{"formula": "InGaZnO4 in a low-density amorphous state at 5.53 g/cm³", "case": "Zn atom (bonded to 4 O; 3.35 Å from the defect) at an O vacancy holding two H (charge +2; as one H on metal and a hydroxyl; the missing O was bonded to 4 In; nearest metals In at 2.3 Å, In at 2.3 Å, In at 2.3 Å, In at 2.6 Å and Ga at 3.6 Å)", "xc": "HSE06 on r2SCAN geometries", "remark": "such values missed their lab check; a learned potential made the glass", "⁶⁷Zn quadrupole coupling C_Q (eQV_zz/h) [MHz]": 24.5}
{"formula": "non-crystalline In–Ga–Zn oxide with [In]:[Ga]:[Zn] = 2:2:1", "case": "Zn atom (bonded to 4 O at 1.93 to 2.00 Å), sample 3, generated by quenching, no defect introduced", "xc": "r2SCAN meta-GGA", "remark": "such values missed their lab check; a learned potential made the glass", "⁶⁷Zn quadrupole coupling C_Q (eQV_zz/h) [MHz]": 15.1, "quadrupole asymmetry parameter η": 0.68}
{"formula": "amorphous ternary oxide containing indium and zinc in a mole ratio of 1 to 3", "case": "Zn atom (bonded to 4 O; 2.85 Å from the defect) at an O vacancy holding one H (charge +1; as H on metal; the missing O was bonded to 3 In and 1 Zn; nearest metals Zn at 2.0 Å, In at 2.1 Å, In at 2.2 Å, In at 2.7 Å and Zn at 2.8 Å)", "xc": "LAK on r2SCAN geometries", "remark": "such values missed their lab check; a learned potential made the glass; the sign means little, as η is near 1", "⁶⁷Zn quadrupole coupling C_Q (eQV_zz/h) [MHz]": 17.7}
{"formula": "amorphous In-Ga-Zn oxide (In:Ga:Zn = 1:1:2)", "case": "Zn atom (bonded to 4 O; 3.88 Å from the defect) at an O vacancy holding one H (charge -1; as H on metal; the missing O was bonded to 1 Ga and 2 Zn; nearest metals Zn at 1.6 Å, Zn at 1.9 Å, Ga at 2.0 Å, Zn at 2.9 Å and Ga at 3.3 Å)", "xc": "HSE06 on r2SCAN geometries", "remark": "such values missed their lab check; a learned potential made the glass; it may ionize in a larger cell; metals trap two of the electrons, and in HSE06 such forms are almost never as stable as charge +1", "⁶⁷Zn quadrupole coupling C_Q (eQV_zz/h) [MHz]": -13.5}
{"formula": "non-crystalline In–Ga–Zn oxide with [In]:[Ga]:[Zn] = 5:1:3", "case": "Zn atom (bonded to 5 O; 3.97 Å from the defect) at an O vacancy (charge +2; the missing O was bonded to 1 Ga and 2 Zn; nearest metals Zn at 2.4 Å, Zn at 2.5 Å, Ga at 2.7 Å, In at 2.9 Å and Ga at 3.4 Å)", "xc": "HSE06 on r2SCAN geometries", "remark": "such values missed their lab check; a learned potential made the glass", "⁶⁷Zn quadrupole coupling C_Q (eQV_zz/h) [MHz]": 20.6}
{"formula": "non-crystalline In–Ga–Zn oxide with [In]:[Ga]:[Zn] = 2:1:3", "case": "Zn atom (neighbours O at 1.87, 2.06 and 2.09 Å; H at 1.61 Å; nearest metal Zn at 2.70 Å; 1.61 Å from the defect) at interstitial H (charge -1; as H on metal; nearest metals Zn at 1.6 Å, Zn at 1.9 Å, Zn at 2.1 Å, Zn at 2.3 Å and Zn at 3.0 Å)", "xc": "LAK on r2SCAN geometries", "remark": "such values missed their lab check; a learned potential made the glass; usually not the lowest form at this charge; the sign means little, as η is near 1", "⁶⁷Zn quadrupole coupling C_Q (eQV_zz/h) [MHz]": 38.9, "quadrupole asymmetry parameter η": 0.87}
{"formula": "amorphous ternary oxide containing indium and zinc in a mole ratio of 1 to 1", "case": "Zn atom (bonded to 5 O at 1.94 to 2.35 Å), sample 3, generated by quenching, no defect introduced", "xc": "r2SCAN with semicore states", "remark": "such values missed their lab check; a learned potential made the glass", "⁶⁷Zn quadrupole coupling C_Q (eQV_zz/h) [MHz]": -21.3}
{"formula": "non-crystalline In–Ga–Zn oxide with [In]:[Ga]:[Zn] = 3:1:1", "case": "Zn atom (bonded to 4 O; 3.49 Å from the defect) at an O vacancy (charge +2; the missing O was bonded to 1 In and 3 Zn; nearest metals Zn at 2.2 Å, Zn at 2.6 Å, In at 2.7 Å, Zn at 2.7 Å and Zn at 3.3 Å)", "xc": "r2SCAN meta-GGA", "remark": "such values missed their lab check; a learned potential made the glass", "⁶⁷Zn quadrupole coupling C_Q (eQV_zz/h) [MHz]": 38.0, "quadrupole asymmetry parameter η": 0.37}
{"formula": "amorphous Ga-Zn oxide (Ga:Zn = 1:2)", "case": "Zn atom (bonded to 4 O at 1.94 to 2.13 Å), defect-free, quenched sample 1", "xc": "r2SCAN with semicore states", "remark": "such values missed their lab check; a learned potential made the glass", "⁶⁷Zn quadrupole coupling C_Q (eQV_zz/h) [MHz]": 25.8}
{"formula": "non-crystalline In–Ga–Zn oxide with [In]:[Ga]:[Zn] = 1:1:4", "case": "Zn atom (bonded to 4 O; 3.82 Å from the defect) at interstitial H (charge -1; as H on metal; nearest metals Zn at 1.7 Å, Zn at 1.8 Å, Zn at 2.2 Å, Zn at 2.7 Å and Zn at 2.9 Å)", "xc": "HSE06 on r2SCAN geometries", "remark": "such values missed their lab check; a learned potential made the glass; usually not the lowest form at this charge; the sign means little, as η is near 1", "⁶⁷Zn quadrupole coupling C_Q (eQV_zz/h) [MHz]": 10.9}
{"formula": "amorphous ternary oxide containing gallium and zinc in a mole ratio of 1 to 5", "case": "Zn atom (bonded to 4 O; 3.72 Å from the defect) (the higher in coupling of 2 such) at an O vacancy holding two H (charge +2; as one H on metal and a hydroxyl; the missing O was bonded to 2 Ga and 1 Zn; nearest metals Ga at 1.4 Å, Zn at 1.9 Å, Ga at 2.3 Å, Zn at 3.6 Å and Zn at 3.6 Å)", "xc": "LAK on r2SCAN geometries", "remark": "such values missed their lab check; a learned potential made the glass; includes a lasting rearrangement of the glass; the sign means little, as η is near 1", "⁶⁷Zn quadrupole coupling C_Q (eQV_zz/h) [MHz]": -16.0}
{"formula": "non-crystalline In–Ga–Zn oxide with [In]:[Ga]:[Zn] = 2:1:1", "case": "Zn atom (bonded to 4 O; 3.47 Å from the defect) at an O vacancy holding one H (charge +1; as H on metal; the missing O was bonded to 3 In and 1 Zn; nearest metals In at 1.9 Å, In at 2.2 Å, In at 2.3 Å, Ga at 3.5 Å and Zn at 3.5 Å)", "xc": "r2SCAN meta-GGA", "remark": "such values missed their lab check; a learned potential made the glass; includes a lasting rearrangement of the glass", "⁶⁷Zn quadrupole coupling C_Q (eQV_zz/h) [MHz]": 26.3, "quadrupole asymmetry parameter η": 0.63}
{"formula": "non-crystalline In–Ga–Zn oxide with [In]:[Ga]:[Zn] = 5:1:6", "case": "Zn atom (bonded to 4 O; 3.43 Å from the defect) at interstitial H (charge -1; as a hydroxyl; nearest metals Zn at 2.3 Å, Zn at 2.3 Å, Zn at 2.5 Å, In at 2.6 Å and Ga at 2.7 Å)", "xc": "LAK on r2SCAN geometries", "remark": "such values missed their lab check; a learned potential made the glass; it may ionize in a larger cell; metals trap two of the electrons, and in HSE06 such forms are almost never as stable as charge +1; includes a lasting rearrangement of the glass", "⁶⁷Zn quadrupole coupling C_Q (eQV_zz/h) [MHz]": 31.6}
{"formula": "non-crystalline In–Ga–Zn oxide with [In]:[Ga]:[Zn] = 3:1:2", "case": "Zn atom (bonded to 3 O; to 4 O without the defect; 1.93 Å from the defect) at an O vacancy (charge 0; the missing O was bonded to 1 In, 1 Ga and 2 Zn; nearest metals Ga at 1.7 Å, Zn at 1.8 Å, Zn at 1.9 Å, In at 2.6 Å and Ga at 3.3 Å)", "xc": "LAK on r2SCAN geometries", "remark": "such values missed their lab check; a learned potential made the glass", "⁶⁷Zn quadrupole coupling C_Q (eQV_zz/h) [MHz]": -18.6}
{"formula": "amorphous ternary oxide containing indium and zinc in a mole ratio of 1 to 2", "case": "Zn atom (bonded to 5 O at 1.94 to 2.11 Å), sample 1, generated by quenching, no defect introduced", "xc": "r2SCAN meta-GGA", "remark": "such values missed their lab check; a learned potential made the glass", "⁶⁷Zn quadrupole coupling C_Q (eQV_zz/h) [MHz]": 10.8, "quadrupole asymmetry parameter η": 0.48}
{"formula": "non-crystalline In–Ga–Zn oxide with [In]:[Ga]:[Zn] = 4:2:3", "case": "Zn atom (bonded to 4 O; 2.53 Å from the defect) at interstitial H (charge -1; as H on metal; nearest metals Ga at 1.8 Å, In at 1.8 Å, Zn at 2.5 Å, In at 2.8 Å and Ga at 2.8 Å)", "xc": "HSE06 on r2SCAN geometries", "remark": "such values missed their lab check; a learned potential made the glass; usually not the lowest form at this charge", "⁶⁷Zn quadrupole coupling C_Q (eQV_zz/h) [MHz]": -42.7}